Relaxed structures from a DFT study of Au at the Σ5 (210)[001] symmetric tilt grain boundary in bcc Mo

They can include metastable forms and reference structures, such as a clean host or a free molecule. Learned potentials proposed many of the starting structures, and made any amorphous part.

A periodic cell (AuMo145), relaxed in r2SCAN with the first 21 atoms held:
146
Lattice="12.6031 0 0 0 7.0453 0 0 0 26.1918" pbc="T T T"
Mo 9.452 1.679 0
Mo 4.401 1.765 0.131
Mo 6.965 1.769 0.29
Mo 2.405 4.184 1.033
Mo 5.536 4.225 1.046
Mo 8.645 4.182 1.039
Mo 11.814 4.15 1.012
Mo 0.781 6.439 1.406
Mo 10.29 6.401 1.434
Mo 7.126 6.347 1.508
Mo 3.927 6.376 1.476
Mo 11.779 6.347 24.684
Mo 2.375 6.376 24.716
Mo 5.52 6.439 24.786
Mo 8.614 6.401 24.758
Mo 0.765 4.225 25.146
Mo 3.897 4.184 25.158
Mo 7.091 4.15 25.18
Mo 10.26 4.182 25.152
Mo 11.94 1.769 25.902
Mo 1.901 1.765 26.061
Mo 11.825 1.419 2.273
Mo 2.43 1.41 2.373
Mo 8.666 1.392 2.447
Mo 5.531 1.389 2.483
Mo 0.815 3.529 3.031
Mo 10.244 3.524 3.04
Mo 3.974 3.539 3.074
Mo 7.093 3.526 3.085
Mo 2.379 5.667 3.704
Mo 5.526 5.657 3.741
Mo 8.684 5.654 3.715
Mo 11.838 5.667 3.663
Mo 0.804 0.699 4.411
Mo 3.946 0.7 4.447
Mo 10.268 0.689 4.419
Mo 7.104 0.697 4.463
Mo 2.376 2.835 5.148
Mo 11.832 2.83 5.108
Mo 5.521 2.839 5.193
Mo 8.679 2.833 5.157
Mo 0.804 4.936 5.815
Mo 10.258 4.938 5.818
Mo 3.947 4.949 5.853
Mo 7.1 4.943 5.85
Mo 8.679 0.003 6.542
Mo 11.836 0.002 6.51
Mo 2.371 0.003 6.551
Mo 5.518 0.005 6.577
Mo 0.8 2.11 7.244
Mo 10.255 2.104 7.229
Mo 3.942 2.12 7.268
Mo 7.099 2.112 7.27
Mo 2.371 4.213 7.943
Mo 8.677 4.215 7.926
Mo 11.83 4.211 7.902
Mo 5.524 4.215 7.966
Mo 0.802 6.354 8.642
Mo 10.251 6.356 8.634
Mo 3.946 6.365 8.683
Mo 7.091 6.359 8.667
Mo 2.372 1.382 9.422
Mo 5.518 1.386 9.443
Mo 8.672 1.389 9.38
Mo 11.828 1.388 9.364
Mo 0.767 3.519 10.02
Mo 3.941 3.538 10.049
Mo 7.12 3.523 10.038
Mo 10.248 3.518 10.003
Mo 8.685 5.662 10.64
Mo 11.816 5.66 10.622
Mo 2.295 5.626 10.707
Mo 5.596 5.628 10.727
Mo 0.873 0.673 11.624
Mo 7.007 0.666 11.644
Mo 10.245 0.704 11.59
Mo 11.802 2.843 12.047
Au 3.94 0.575 12.076
Mo 8.687 2.842 12.05
Mo 2.322 2.952 12.061
Mo 5.555 2.959 12.07
Mo 10.267 5.263 12.793
Mo 0.18 5.336 13.024
Mo 7.752 5.319 13.055
Mo 2.658 5.274 13.292
Mo 5.267 5.288 13.319
Mo 3.94 2.844 14.143
Mo 0.819 2.866 14.123
Mo 7.052 2.86 14.134
Mo 10.232 2.889 14.108
Mo 8.697 0.624 14.527
Mo 11.771 0.621 14.513
Mo 2.32 0.676 14.638
Mo 5.546 0.678 14.654
Mo 10.226 5.624 15.359
Mo 0.818 5.648 15.505
Mo 7.052 5.647 15.526
Mo 3.936 5.672 15.582
Mo 8.643 3.518 16.14
Mo 11.815 3.522 16.124
Mo 2.374 3.524 16.164
Mo 5.489 3.522 16.179
Mo 0.773 1.395 16.799
Mo 3.931 1.401 16.848
Mo 7.083 1.391 16.826
Mo 10.226 1.376 16.762
Mo 8.659 6.352 17.524
Mo 11.797 6.356 17.507
Mo 5.51 6.35 17.573
Mo 2.35 6.353 17.555
Mo 0.774 4.218 18.241
Mo 10.227 4.218 18.211
Mo 3.933 4.216 18.29
Mo 7.084 4.216 18.273
Mo 2.351 2.111 18.94
Mo 8.652 2.113 18.93
Mo 11.796 2.115 18.911
Mo 5.509 2.109 18.96
Mo 0.769 0.006 19.628
Mo 10.219 0.002 19.614
Mo 3.934 0.003 19.674
Mo 7.083 0.005 19.673
Mo 11.797 4.945 20.331
Mo 2.352 4.943 20.361
Mo 5.509 4.936 20.386
Mo 8.652 4.94 20.357
Mo 0.768 2.837 21.009
Mo 10.221 2.836 21.01
Mo 3.926 2.834 21.065
Mo 7.077 2.833 21.076
Mo 11.795 0.697 21.727
Mo 2.355 0.696 21.754
Mo 5.505 0.696 21.79
Mo 8.642 0.696 21.762
Mo 0.772 5.656 22.456
Mo 3.929 5.664 22.503
Mo 7.075 5.672 22.524
Mo 10.221 5.659 22.464
Mo 2.329 3.534 23.13
Mo 8.666 3.532 23.143
Mo 11.812 3.53 23.102
Mo 5.495 3.527 23.165
Mo 0.768 1.387 23.712
Mo 10.241 1.397 23.738
Mo 3.873 1.407 23.827
Mo 7.087 1.423 23.915

A periodic cell (AuMo145), relaxed in r2SCAN with the first 21 atoms held:
146
Lattice="12.6031 0 0 0 7.0453 0 0 0 26.1918" pbc="T T T"
Mo 9.452 1.679 0
Mo 4.401 1.765 0.131
Mo 6.965 1.769 0.29
Mo 2.405 4.184 1.033
Mo 5.536 4.225 1.046
Mo 8.645 4.182 1.039
Mo 11.814 4.15 1.012
Mo 0.781 6.439 1.406
Mo 10.29 6.401 1.434
Mo 7.126 6.347 1.508
Mo 3.927 6.376 1.476
Mo 11.779 6.347 24.684
Mo 2.375 6.376 24.716
Mo 5.52 6.439 24.786
Mo 8.614 6.401 24.758
Mo 0.765 4.225 25.146
Mo 3.897 4.184 25.158
Mo 7.091 4.15 25.18
Mo 10.26 4.182 25.152
Mo 11.94 1.769 25.902
Mo 1.901 1.765 26.061
Mo 11.819 1.421 2.276
Mo 2.428 1.408 2.365
Mo 5.532 1.39 2.484
Mo 8.662 1.396 2.454
Mo 0.812 3.528 3.029
Mo 10.241 3.529 3.043
Mo 3.977 3.537 3.067
Mo 7.096 3.533 3.091
Mo 2.38 5.666 3.695
Mo 5.532 5.659 3.74
Mo 8.683 5.658 3.724
Mo 11.835 5.67 3.663
Mo 0.8 0.696 4.401
Mo 3.948 0.701 4.448
Mo 10.264 0.696 4.428
Mo 7.107 0.7 4.464
Mo 2.375 2.836 5.13
Mo 11.828 2.835 5.108
Mo 5.53 2.841 5.193
Mo 8.678 2.836 5.175
Mo 0.801 4.941 5.81
Mo 3.953 4.945 5.839
Mo 10.255 4.939 5.823
Mo 7.106 4.952 5.864
Mo 2.376 0.007 6.527
Mo 11.827 0.007 6.509
Mo 5.528 0.007 6.578
Mo 8.683 0.005 6.566
Mo 0.798 2.109 7.222
Mo 3.948 2.116 7.263
Mo 7.102 2.122 7.276
Mo 10.254 2.112 7.252
Mo 2.374 4.217 7.914
Mo 11.828 4.217 7.903
Mo 5.526 4.218 7.965
Mo 8.681 4.216 7.955
Mo 0.797 6.36 8.628
Mo 10.248 6.358 8.649
Mo 3.956 6.36 8.66
Mo 7.101 6.37 8.689
Mo 2.374 1.392 9.372
Mo 5.526 1.387 9.442
Mo 8.676 1.389 9.431
Mo 11.825 1.391 9.363
Mo 0.792 3.522 9.999
Mo 3.919 3.526 10.034
Mo 10.274 3.523 10.024
Mo 7.099 3.544 10.054
Mo 2.36 5.664 10.631
Mo 11.833 5.667 10.628
Mo 5.452 5.626 10.729
Mo 8.753 5.632 10.711
Mo 0.798 0.708 11.583
Mo 4.03 0.668 11.639
Mo 10.166 0.672 11.628
Mo 11.836 2.841 12.044
Mo 2.346 2.851 12.048
Au 7.09 0.575 12.081
Mo 8.711 2.95 12.065
Mo 5.478 2.958 12.068
Mo 0.772 5.268 12.789
Mo 3.28 5.335 13.048
Mo 10.853 5.312 13.029
Mo 5.761 5.28 13.324
Mo 8.368 5.275 13.291
Mo 7.085 2.84 14.145
Mo 0.786 2.89 14.105
Mo 3.97 2.861 14.129
Mo 10.202 2.857 14.129
Mo 2.318 0.623 14.521
Mo 11.847 0.617 14.511
Mo 8.694 0.669 14.647
Mo 5.47 0.677 14.653
Mo 0.781 5.622 15.355
Mo 3.963 5.647 15.524
Mo 10.195 5.642 15.508
Mo 7.081 5.668 15.586
Mo 2.366 3.519 16.13
Mo 11.795 3.518 16.126
Mo 5.521 3.519 16.177
Mo 8.635 3.518 16.172
Mo 0.776 1.376 16.755
Mo 3.925 1.392 16.819
Mo 10.23 1.389 16.808
Mo 7.076 1.397 16.854
Mo 2.347 6.354 17.515
Mo 11.811 6.353 17.506
Mo 5.5 6.347 17.572
Mo 8.655 6.347 17.565
Mo 0.779 4.215 18.204
Mo 10.231 4.215 18.248
Mo 3.927 4.216 18.263
Mo 7.077 4.212 18.3
Mo 2.35 2.115 18.919
Mo 11.804 2.111 18.913
Mo 5.498 2.107 18.958
Mo 8.651 2.106 18.951
Mo 0.778 0.002 19.605
Mo 10.227 0.001 19.639
Mo 3.923 0.004 19.656
Mo 7.073 0 19.691
Mo 2.351 4.944 20.344
Mo 11.805 4.943 20.331
Mo 5.5 4.935 20.385
Mo 8.652 4.935 20.375
Mo 0.773 2.837 20.994
Mo 10.225 2.833 21.026
Mo 3.921 2.833 21.053
Mo 7.071 2.831 21.087
Mo 2.353 0.698 21.743
Mo 11.802 0.695 21.727
Mo 5.498 0.695 21.79
Mo 8.64 0.692 21.774
Mo 0.775 5.656 22.448
Mo 3.923 5.665 22.493
Mo 7.071 5.668 22.533
Mo 10.224 5.657 22.472
Mo 2.329 3.537 23.122
Mo 11.815 3.529 23.103
Mo 5.49 3.526 23.165
Mo 8.665 3.528 23.152
Mo 0.769 1.387 23.709
Mo 10.242 1.396 23.741
Mo 3.87 1.408 23.822
Mo 7.081 1.421 23.919

A periodic cell (AuMo145), relaxed in r2SCAN with the first 21 atoms held:
146
Lattice="12.6031 0 0 0 7.0453 0 0 0 26.1918" pbc="T T T"
Mo 9.452 1.679 0
Mo 4.401 1.765 0.131
Mo 6.965 1.769 0.29
Mo 2.405 4.184 1.033
Mo 5.536 4.225 1.046
Mo 8.645 4.182 1.039
Mo 11.814 4.15 1.012
Mo 0.781 6.439 1.406
Mo 10.29 6.401 1.434
Mo 7.126 6.347 1.508
Mo 3.927 6.376 1.476
Mo 11.779 6.347 24.684
Mo 2.375 6.376 24.716
Mo 5.52 6.439 24.786
Mo 8.614 6.401 24.758
Mo 0.765 4.225 25.146
Mo 3.897 4.184 25.158
Mo 7.091 4.15 25.18
Mo 10.26 4.182 25.152
Mo 11.94 1.769 25.902
Mo 1.901 1.765 26.061
Mo 11.82 1.419 2.276
Mo 2.429 1.407 2.369
Mo 5.533 1.386 2.483
Mo 8.663 1.393 2.452
Mo 0.814 3.524 3.026
Mo 10.244 3.526 3.041
Mo 3.977 3.535 3.069
Mo 7.096 3.526 3.087
Mo 2.381 5.663 3.699
Mo 5.53 5.654 3.743
Mo 8.684 5.653 3.723
Mo 11.837 5.666 3.662
Mo 0.802 0.693 4.402
Mo 3.949 0.695 4.446
Mo 10.266 0.689 4.419
Mo 7.105 0.694 4.467
Mo 2.38 2.829 5.138
Mo 11.832 2.828 5.107
Mo 5.529 2.835 5.197
Mo 8.68 2.83 5.17
Mo 0.805 4.932 5.809
Mo 3.954 4.942 5.847
Mo 10.258 4.935 5.82
Mo 7.104 4.94 5.857
Mo 2.378 7.042 6.539
Mo 11.834 7.044 6.508
Mo 5.529 7.044 6.585
Mo 8.681 7.042 6.56
Mo 0.804 2.105 7.237
Mo 10.255 2.104 7.241
Mo 3.953 2.108 7.266
Mo 7.102 2.11 7.28
Mo 2.38 4.203 7.927
Mo 11.834 4.203 7.895
Mo 5.532 4.214 7.986
Mo 8.682 4.21 7.953
Mo 0.798 6.342 8.624
Mo 10.237 6.355 8.627
Mo 3.961 6.356 8.667
Mo 7.098 6.353 8.684
Mo 2.368 1.378 9.385
Mo 5.529 1.377 9.432
Mo 8.68 1.384 9.397
Mo 11.834 1.386 9.354
Mo 0.793 3.512 10.013
Mo 10.275 3.507 10.019
Mo 3.94 3.507 10.05
Mo 7.113 3.522 10.06
Mo 2.403 5.646 10.64
Mo 11.803 5.664 10.574
Mo 8.728 5.635 10.712
Mo 5.522 5.617 10.819
Mo 0.806 0.672 11.57
Mo 10.195 0.659 11.635
Mo 3.988 0.635 11.698
Mo 7.068 0.625 11.687
Mo 11.838 2.743 12.051
Mo 2.354 2.815 12.062
Mo 5.521 2.908 12.081
Mo 8.707 2.875 12.059
Au 0.668 5.075 12.696
Mo 10.65 5.264 12.95
Mo 3.2 5.428 13.142
Mo 8.175 5.309 13.198
Mo 5.659 5.304 13.375
Mo 7.073 2.84 14.143
Mo 3.959 2.91 14.134
Mo 10.2 2.876 14.131
Mo 0.781 2.762 14.155
Mo 11.805 0.626 14.553
Mo 2.353 0.684 14.624
Mo 5.497 0.719 14.59
Mo 8.66 0.677 14.56
Mo 0.786 5.631 15.375
Mo 10.163 5.64 15.441
Mo 3.956 5.671 15.552
Mo 7.08 5.667 15.585
Mo 2.358 3.546 16.15
Mo 11.794 3.529 16.132
Mo 5.514 3.531 16.19
Mo 8.629 3.514 16.168
Mo 0.769 1.383 16.789
Mo 3.917 1.411 16.82
Mo 7.074 1.398 16.843
Mo 10.232 1.38 16.785
Mo 11.816 6.346 17.485
Mo 2.332 6.36 17.522
Mo 8.659 6.355 17.548
Mo 5.5 6.363 17.571
Mo 0.774 4.226 18.213
Mo 10.225 4.217 18.229
Mo 3.925 4.223 18.27
Mo 7.076 4.216 18.298
Mo 2.349 2.116 18.928
Mo 8.647 2.11 18.946
Mo 11.799 2.109 18.911
Mo 5.5 2.113 18.965
Mo 0.772 0.004 19.613
Mo 10.222 0.004 19.628
Mo 3.923 0.009 19.66
Mo 7.075 0.004 19.684
Mo 2.349 4.947 20.347
Mo 11.801 4.945 20.326
Mo 5.5 4.941 20.385
Mo 8.651 4.939 20.369
Mo 0.769 2.839 21
Mo 10.22 2.837 21.02
Mo 3.921 2.837 21.057
Mo 7.071 2.833 21.083
Mo 2.351 0.699 21.748
Mo 11.797 0.696 21.727
Mo 5.5 0.697 21.792
Mo 8.639 0.694 21.769
Mo 0.772 5.657 22.45
Mo 3.922 5.666 22.496
Mo 7.071 5.669 22.529
Mo 10.221 5.658 22.469
Mo 2.327 3.537 23.124
Mo 8.666 3.529 23.149
Mo 11.813 3.53 23.101
Mo 5.49 3.527 23.165
Mo 0.767 1.387 23.71
Mo 10.242 1.396 23.739
Mo 3.87 1.408 23.823
Mo 7.083 1.421 23.917

A periodic cell (AuMo145), relaxed in r2SCAN with the first 21 atoms held:
146
Lattice="12.6031 0 0 0 7.0453 0 0 0 26.1918" pbc="T T T"
Mo 9.452 1.679 0
Mo 4.401 1.765 0.131
Mo 6.965 1.769 0.29
Mo 2.405 4.184 1.033
Mo 5.536 4.225 1.046
Mo 8.645 4.182 1.039
Mo 11.814 4.15 1.012
Mo 0.781 6.439 1.406
Mo 10.29 6.401 1.434
Mo 7.126 6.347 1.508
Mo 3.927 6.376 1.476
Mo 11.779 6.347 24.684
Mo 2.375 6.376 24.716
Mo 5.52 6.439 24.786
Mo 8.614 6.401 24.758
Mo 0.765 4.225 25.146
Mo 3.897 4.184 25.158
Mo 7.091 4.15 25.18
Mo 10.26 4.182 25.152
Mo 11.94 1.769 25.902
Mo 1.901 1.765 26.061
Mo 11.818 1.419 2.276
Mo 2.426 1.407 2.37
Mo 5.53 1.385 2.483
Mo 8.661 1.392 2.451
Mo 0.812 3.527 3.028
Mo 10.242 3.525 3.038
Mo 3.975 3.534 3.069
Mo 7.094 3.527 3.088
Mo 2.378 5.664 3.702
Mo 5.527 5.654 3.744
Mo 8.68 5.653 3.721
Mo 11.834 5.666 3.663
Mo 0.801 0.694 4.401
Mo 10.265 0.69 4.421
Mo 3.947 0.696 4.451
Mo 7.103 0.693 4.463
Mo 2.375 2.832 5.143
Mo 11.829 2.828 5.106
Mo 5.523 2.836 5.197
Mo 8.675 2.829 5.165
Mo 0.802 4.936 5.811
Mo 3.949 4.94 5.846
Mo 10.254 4.933 5.817
Mo 7.099 4.943 5.859
Mo 2.373 7.044 6.544
Mo 11.829 7.044 6.508
Mo 5.516 -0.001 6.585
Mo 8.676 7.043 6.555
Mo 0.798 2.106 7.232
Mo 10.25 2.105 7.245
Mo 3.943 2.111 7.272
Mo 7.093 2.108 7.275
Mo 2.371 4.212 7.942
Mo 8.673 4.205 7.94
Mo 11.824 4.203 7.894
Mo 5.519 4.214 7.986
Mo 10.251 6.343 8.631
Mo 0.812 6.356 8.62
Mo 3.949 6.352 8.678
Mo 7.085 6.359 8.675
Mo 2.366 1.385 9.387
Mo 5.514 1.377 9.433
Mo 8.677 1.38 9.393
Mo 11.816 1.387 9.354
Mo 0.765 3.507 10.011
Mo 10.247 3.512 10.019
Mo 3.927 3.521 10.054
Mo 7.099 3.509 10.058
Mo 8.641 5.649 10.649
Mo 11.844 5.664 10.571
Mo 2.317 5.636 10.704
Mo 5.521 5.618 10.821
Mo 0.846 0.664 11.629
Mo 10.233 0.672 11.575
Mo 3.969 0.627 11.68
Mo 7.051 0.632 11.706
Mo 11.806 2.745 12.053
Mo 8.682 2.811 12.068
Mo 2.328 2.881 12.054
Mo 5.513 2.911 12.081
Au 10.379 5.072 12.699
Mo 0.395 5.282 12.943
Mo 2.866 5.316 13.189
Mo 7.846 5.414 13.156
Mo 5.383 5.304 13.377
Mo 3.954 2.843 14.14
Mo 0.824 2.882 14.126
Mo 7.065 2.906 14.138
Mo 10.245 2.761 14.159
Mo 2.361 0.679 14.549
Mo 11.823 0.628 14.554
Mo 5.526 0.718 14.591
Mo 8.672 0.686 14.633
Mo 0.857 5.641 15.438
Mo 10.232 5.63 15.379
Mo 3.942 5.668 15.58
Mo 7.066 5.67 15.558
Mo 11.822 3.531 16.133
Mo 2.386 3.517 16.16
Mo 5.502 3.531 16.191
Mo 8.656 3.544 16.158
Mo 0.777 1.383 16.777
Mo 3.939 1.4 16.836
Mo 7.097 1.409 16.827
Mo 10.239 1.381 16.797
Mo 11.797 6.349 17.485
Mo 2.354 6.358 17.538
Mo 8.681 6.357 17.534
Mo 5.516 6.363 17.571
Mo 0.785 4.218 18.221
Mo 10.237 4.226 18.22
Mo 3.94 4.219 18.288
Mo 7.09 4.221 18.281
Mo 2.36 2.112 18.935
Mo 8.657 2.115 18.939
Mo 11.806 2.111 18.912
Mo 5.511 2.113 18.965
Mo 0.779 0.005 19.617
Mo 10.228 0.003 19.624
Mo 3.935 0.005 19.668
Mo 7.088 0.009 19.677
Mo 11.805 4.947 20.326
Mo 2.356 4.945 20.355
Mo 5.511 4.941 20.386
Mo 8.659 4.942 20.361
Mo 0.776 2.839 21.003
Mo 10.227 2.838 21.017
Mo 3.929 2.834 21.061
Mo 7.079 2.836 21.08
Mo 11.801 0.697 21.727
Mo 2.358 0.697 21.751
Mo 5.506 0.697 21.792
Mo 8.646 0.697 21.766
Mo 0.777 5.656 22.453
Mo 3.931 5.664 22.498
Mo 7.078 5.671 22.526
Mo 10.227 5.659 22.467
Mo 2.33 3.534 23.126
Mo 8.668 3.532 23.145
Mo 11.814 3.531 23.101
Mo 5.496 3.527 23.166
Mo 0.769 1.388 23.71
Mo 10.244 1.397 23.739
Mo 3.874 1.407 23.825
Mo 7.088 1.421 23.916

A periodic cell (AuMo145), relaxed in r2SCAN with the first 21 atoms held:
146
Lattice="12.6031 0 0 0 7.0453 0 0 0 26.1918" pbc="T T T"
Mo 9.452 1.679 0
Mo 4.401 1.765 0.131
Mo 6.965 1.769 0.29
Mo 2.405 4.184 1.033
Mo 5.536 4.225 1.046
Mo 8.645 4.182 1.039
Mo 11.814 4.15 1.012
Mo 0.781 6.439 1.406
Mo 10.29 6.401 1.434
Mo 7.126 6.347 1.508
Mo 3.927 6.376 1.476
Mo 11.779 6.347 24.684
Mo 2.375 6.376 24.716
Mo 5.52 6.439 24.786
Mo 8.614 6.401 24.758
Mo 0.765 4.225 25.146
Mo 3.897 4.184 25.158
Mo 7.091 4.15 25.18
Mo 10.26 4.182 25.152
Mo 11.94 1.769 25.902
Mo 1.901 1.765 26.061
Mo 11.815 1.424 2.282
Mo 2.422 1.407 2.364
Mo 5.532 1.387 2.477
Mo 8.666 1.395 2.454
Mo 0.808 3.528 3.03
Mo 3.973 3.533 3.064
Mo 7.097 3.527 3.085
Mo 10.243 3.534 3.052
Mo 2.373 5.665 3.693
Mo 5.531 5.656 3.73
Mo 8.687 5.657 3.726
Mo 11.831 5.671 3.671
Mo 0.796 0.699 4.41
Mo 3.943 0.693 4.436
Mo 10.265 0.696 4.429
Mo 7.108 0.698 4.463
Mo 2.369 2.833 5.128
Mo 11.826 2.835 5.127
Mo 5.527 2.838 5.174
Mo 8.685 2.834 5.176
Mo 0.794 4.936 5.814
Mo 3.948 4.945 5.833
Mo 10.258 4.943 5.837
Mo 7.109 4.943 5.85
Mo 2.362 0.003 6.526
Mo 11.828 0.004 6.53
Mo 5.529 0.005 6.552
Mo 8.689 0.002 6.569
Mo 0.792 2.11 7.243
Mo 3.943 2.107 7.238
Mo 7.104 2.112 7.271
Mo 10.254 2.118 7.258
Mo 2.367 4.214 7.91
Mo 5.527 4.215 7.936
Mo 11.827 4.213 7.931
Mo 8.68 4.213 7.958
Mo 0.789 6.356 8.641
Mo 3.946 6.36 8.643
Mo 7.109 6.358 8.668
Mo 10.252 6.363 8.67
Mo 2.365 1.388 9.37
Mo 5.526 1.391 9.388
Mo 8.679 1.381 9.437
Mo 11.821 1.383 9.41
Mo 0.816 3.52 10.016
Mo 3.938 3.52 10.009
Mo 7.072 3.523 10.039
Mo 10.25 3.536 10.039
Mo 2.373 5.663 10.626
Mo 5.508 5.661 10.643
Mo 8.609 5.622 10.729
Mo 11.895 5.632 10.695
Mo 0.71 0.679 11.62
Mo 3.95 0.705 11.598
Mo 7.182 0.667 11.645
Mo 2.378 2.841 12.046
Au 10.236 0.58 12.076
Mo 5.494 2.854 12.053
Mo 11.859 2.949 12.056
Mo 8.628 2.965 12.07
Mo 3.891 5.268 12.803
Mo 1.361 5.328 13.014
Mo 6.394 5.351 13.068
Mo 8.876 5.292 13.332
Mo 11.484 5.273 13.268
Mo 10.228 2.846 14.141
Mo 0.748 2.867 14.123
Mo 3.936 2.894 14.111
Mo 7.115 2.869 14.131
Mo 2.39 0.618 14.513
Mo 5.462 0.633 14.534
Mo 8.608 0.684 14.648
Mo 11.845 0.671 14.634
Mo 3.934 5.624 15.369
Mo 0.741 5.645 15.497
Mo 7.102 5.651 15.536
Mo 10.226 5.673 15.576
Mo 2.342 3.521 16.13
Mo 5.512 3.519 16.145
Mo 8.664 3.526 16.174
Mo 11.782 3.523 16.16
Mo 0.779 1.393 16.798
Mo 3.926 1.378 16.772
Mo 7.068 1.395 16.827
Mo 10.222 1.402 16.837
Mo 2.358 6.355 17.512
Mo 5.492 6.355 17.533
Mo 11.806 6.354 17.549
Mo 8.643 6.353 17.566
Mo 0.781 4.219 18.238
Mo 3.928 4.217 18.225
Mo 7.068 4.219 18.276
Mo 10.222 4.216 18.278
Mo 2.356 2.115 18.918
Mo 5.495 2.115 18.937
Mo 11.802 2.11 18.933
Mo 8.638 2.111 18.951
Mo 0.785 0.007 19.627
Mo 3.929 0.004 19.631
Mo 7.06 0.007 19.674
Mo 10.215 0.003 19.658
Mo 2.356 4.945 20.343
Mo 11.803 4.944 20.349
Mo 5.496 4.94 20.368
Mo 8.641 4.94 20.375
Mo 0.776 2.838 21.008
Mo 3.923 2.836 21.036
Mo 10.217 2.836 21.039
Mo 7.063 2.835 21.076
Mo 2.358 0.699 21.743
Mo 11.798 0.695 21.739
Mo 5.495 0.699 21.778
Mo 8.631 0.695 21.774
Mo 0.777 5.658 22.456
Mo 3.925 5.667 22.485
Mo 7.065 5.672 22.525
Mo 10.219 5.657 22.482
Mo 2.331 3.538 23.121
Mo 11.814 3.528 23.111
Mo 5.489 3.533 23.155
Mo 8.66 3.529 23.151
Mo 0.77 1.388 23.711
Mo 10.239 1.397 23.745
Mo 3.872 1.409 23.819
Mo 7.078 1.424 23.916

A periodic cell (AuMo145), relaxed in r2SCAN with the first 21 atoms held:
146
Lattice="12.6031 0 0 0 7.0453 0 0 0 26.1918" pbc="T T T"
Mo 9.452 1.679 0
Mo 4.401 1.765 0.131
Mo 6.965 1.769 0.29
Mo 2.405 4.184 1.033
Mo 5.536 4.225 1.046
Mo 8.645 4.182 1.039
Mo 11.814 4.15 1.012
Mo 0.781 6.439 1.406
Mo 10.29 6.401 1.434
Mo 7.126 6.347 1.508
Mo 3.927 6.376 1.476
Mo 11.779 6.347 24.684
Mo 2.375 6.376 24.716
Mo 5.52 6.439 24.786
Mo 8.614 6.401 24.758
Mo 0.765 4.225 25.146
Mo 3.897 4.184 25.158
Mo 7.091 4.15 25.18
Mo 10.26 4.182 25.152
Mo 11.94 1.769 25.902
Mo 1.901 1.765 26.061
Mo 11.822 1.422 2.281
Mo 2.425 1.41 2.372
Mo 8.668 1.391 2.446
Mo 5.53 1.387 2.476
Mo 0.812 3.533 3.039
Mo 10.246 3.529 3.043
Mo 3.971 3.534 3.067
Mo 7.095 3.524 3.081
Mo 2.373 5.668 3.703
Mo 5.527 5.656 3.73
Mo 8.688 5.654 3.715
Mo 11.838 5.671 3.672
Mo 0.801 0.7 4.411
Mo 3.942 0.699 4.447
Mo 10.271 0.696 4.428
Mo 7.107 0.692 4.452
Mo 2.368 2.837 5.15
Mo 11.834 2.834 5.126
Mo 5.521 2.838 5.174
Mo 8.684 2.832 5.156
Mo 0.799 4.944 5.829
Mo 3.941 4.943 5.839
Mo 7.103 4.945 5.844
Mo 10.262 4.936 5.822
Mo 8.691 0.001 6.542
Mo 11.834 0.003 6.532
Mo 2.363 0.004 6.551
Mo 5.514 0.005 6.552
Mo 0.795 2.118 7.25
Mo 7.101 2.106 7.245
Mo 3.939 2.113 7.264
Mo 10.259 2.11 7.251
Mo 2.37 4.215 7.946
Mo 5.521 4.216 7.935
Mo 8.682 4.213 7.923
Mo 11.828 4.211 7.931
Mo 7.098 6.361 8.649
Mo 10.26 6.355 8.649
Mo 0.795 6.364 8.664
Mo 3.935 6.359 8.661
Mo 2.364 1.383 9.427
Mo 5.516 1.39 9.388
Mo 8.678 1.389 9.379
Mo 11.83 1.382 9.413
Mo 0.789 3.536 10.034
Mo 3.964 3.524 10.033
Mo 7.096 3.521 10.014
Mo 10.221 3.521 10.023
Mo 5.531 5.664 10.646
Mo 8.666 5.662 10.629
Mo 2.438 5.628 10.719
Mo 11.754 5.629 10.701
Mo 3.851 0.67 11.637
Mo 7.087 0.707 11.603
Mo 10.328 0.678 11.629
Au 0.792 0.58 12.074
Mo 8.652 2.846 12.052
Mo 5.535 2.851 12.053
Mo 2.402 2.965 12.064
Mo 11.775 2.953 12.059
Mo 7.125 5.265 12.805
Mo 9.646 5.345 13.024
Mo 4.614 5.342 13.061
Mo 2.128 5.291 13.316
Mo 12.12 5.279 13.283
Mo 0.79 2.848 14.138
Mo 3.902 2.867 14.129
Mo 7.08 2.892 14.115
Mo 10.27 2.872 14.124
Mo 5.548 0.632 14.531
Mo 8.621 0.623 14.522
Mo 2.401 0.68 14.644
Mo 11.767 0.679 14.631
Mo 7.077 5.626 15.37
Mo 3.907 5.648 15.528
Mo 10.267 5.649 15.507
Mo 0.784 5.676 15.573
Mo 5.495 3.518 16.145
Mo 8.664 3.521 16.136
Mo 2.341 3.526 16.168
Mo 11.825 3.526 16.16
Mo 0.779 1.405 16.831
Mo 3.938 1.394 16.82
Mo 7.08 1.378 16.779
Mo 10.222 1.395 16.805
Mo 5.515 6.354 17.532
Mo 8.645 6.355 17.522
Mo 11.8 6.356 17.549
Mo 2.361 6.354 17.558
Mo 7.08 4.217 18.234
Mo 10.222 4.221 18.248
Mo 0.78 4.218 18.271
Mo 3.94 4.218 18.265
Mo 2.362 2.111 18.943
Mo 5.509 2.114 18.938
Mo 8.644 2.116 18.927
Mo 11.796 2.111 18.933
Mo 0.779 0.005 19.649
Mo 7.075 0.004 19.648
Mo 10.209 0.006 19.637
Mo 3.945 0.006 19.657
Mo 11.796 4.945 20.349
Mo 2.361 4.943 20.363
Mo 5.509 4.939 20.367
Mo 8.644 4.941 20.357
Mo 0.774 2.839 21.022
Mo 10.215 2.837 21.026
Mo 3.933 2.834 21.054
Mo 7.073 2.836 21.057
Mo 11.796 0.696 21.739
Mo 2.361 0.697 21.756
Mo 5.507 0.699 21.779
Mo 8.635 0.697 21.76
Mo 0.776 5.656 22.467
Mo 3.933 5.667 22.494
Mo 7.072 5.672 22.515
Mo 10.217 5.659 22.471
Mo 2.333 3.534 23.13
Mo 8.662 3.534 23.142
Mo 11.811 3.528 23.11
Mo 5.495 3.531 23.157
Mo 0.769 1.387 23.717
Mo 10.238 1.398 23.741
Mo 3.876 1.408 23.823
Mo 7.085 1.423 23.91
